| Compound | Symmetry | Theory | Calculated E$_{gap}$ [eV] |
|---|---|---|---|
| MgCd2ZnSe4 | Cm | HSE06@PBE | 1.90 |
| CdZnTe$_{2}$ | P$\bar{4}$m2 | PBEsol | 0.83 |